First-principles data

formula; case; functional; remark; result
Si(111) slab with every first-layer Si singly terminated by H; "C atom (in C5H9O2; bonded to 2 C and O) of reacted acetylacetone (enol) (turned into C5H9O2 (with H from the slab, on Si)), surface coverage 0.87 nm⁻²"; PBEsol ΔSCF on r2SCAN+rVV10 geometries; "not checked against measurements; other products may be lower"; core-level C 1s binding-energy shift (relative to C bonded to O and 2 C in gaseous Hacac, 1.31, 1.38 and 1.49 Å from its heavy neighbours) -2.07 eV
adsorbed SiF2N(CH3)2 on Si-terminated NbSi2(10-12); -; rev-vdW-DF2; this method missed its lab check; formation energy (against CH4(g), NH3(g), SiH4(g), HF(g) and H2(g)) -2.70 eV
Xe + Ta system (two neutral atoms in free space); lowest unrestricted SCF solution located; scalar-relativistic MP2; unlike r2SCAN's; "net number of unpaired spins (1.8 Å apart) 3; net number of unpaired spins (2 Å apart) 3; net number of unpaired spins (2.2 Å apart) 3; net number of unpaired spins (2.4 Å apart) 3; net number of unpaired spins (2.6 Å apart) 3; net number of unpaired spins (2.8 Å apart) 3"
SiHCl2_ads → SiHCl_ads + Cl_ads on silicon-terminated TaSi2(10-12); -; r2SCAN+rVV10//rev-vdW-DF2; the same calculation in rev-vdW-DF2 missed its lab check; activation barrier from the adsorbed reactant 0.29 eV
Al_Ni substitution at the CSL Σ5 (210)[001] symmetric tilt boundary in CaF2-structured NiSi2; one solute per 1.30 nm² of boundary area; RPBE; not checked against measurements; segregation energy from a substitutional site in bulk NiSi2 (negative if bound) (most stable site) -1.59 eV
the gas-phase protolysis SnCl4 + HI → SnCl3I + HCl; -; CCSD(T)//ωB97X-D3(BJ); -; reaction enthalpy at 298 K -24.5 kJ/mol
wurtzite-type AlN doped with beryllium on 8.33% of the cation sites and oxygen on 8.33% of the anion sites; unstressed, disorder represented by a single Al44Be4N44O4 quasirandom cell; r2SCAN+rVV10; -; "mean Born effective charge of Al (perpendicular to c) 2.53 e; mean Born effective charge of Al (along c) 2.68 e; mean Born effective charge of Be (perpendicular to c) 1.74 e; mean Born effective charge of Be (along c) 1.91 e; mean Born effective charge of N (perpendicular to c) -2.49 e; mean Born effective charge of N (along c) -2.64 e"
(112) surface of anatase (I41/amd) TiO2; bare, lowest termination found; r2SCAN+rVV10; not checked against measurements; surface energy 1.18 J/m²
otherwise H-covered 4H-SiC(000-1) with bilayer steps; "reaction C2H2(g) → C2H2* (addition to dangling bonds; one C atom bonds to each site) at two neighbouring atoms of a step's edge (bare Si and bare Si), 2.62 nm² cell"; r2SCAN+rVV10; "a structure isn't fully relaxed; its electronic state is in doubt"; "zero-point correction to the activation barrier (from an intermediate) 0.03 eV; zero-point correction to the transition-state energy (relative to the separated reactants) 0.01 eV; zero-point correction to the adsorption energy before reaction 0.03 eV; zero-point correction to the reaction energy (from the separated reactants to the product) 0.16 eV"
gas-phase reaction SbH2(NiPr2) → SbH2(NHiPr) + propene; -; PBE0-D3(BJ); not checked against measurements; "activation enthalpy at 298 K (one step) 250.2 kJ/mol; activation entropy at 298 K and 1 bar (one step) -5 J/(mol K)"
asymmetric 48.9° grain boundary (1 -4 0)/(-10 -2 7) (Σ51) in CsCl-type RhAl; -; LAK + Landauer transport; the same calculation in r2SCAN missed its lab check on pure metals' clean boundaries; "specific resistance 4.57 fΩ m²; mean electron reflection probability (incident from the (1 -4 0) grain) 67.4 %; mean electron reflection probability (incident from the (-10 -2 7) grain) 64.5 %; Landauer conductance per area 0.1443 ×10¹⁵ S/m²"
amorphous In-Ga-Zn-O (In:Ga:Zn = 2:1:1); Zn atom (bonded to 5 O at 1.96 to 2.42 Å), melt-quench model no. 4, without defects; r2SCAN with semicore states; "such values missed their lab check; a learned potential made the glass"; quadrupole coupling C_Q of ⁶⁷Zn 36.1 MHz